| crystal | case | functional | remark | ¹⁷O QCC (C_Q) [MHz] |
|---|---|---|---|---|
| amorphous InGaZnO4 | O atom (bonded to 1 In and 2 Ga; 3.76 Å from the defect) at an O vacancy (charge +2; the missing O was bonded to 2 In and 2 Zn; nearest metals Zn at 2.0 Å, In at 2.2 Å, In at 2.5 Å, Zn at 2.6 Å and Ga at 3.1 Å) | HSE06 on r2SCAN geometries | such values missed their lab check; a learned potential made the glass; includes a lasting rearrangement of the glass | 5.22 |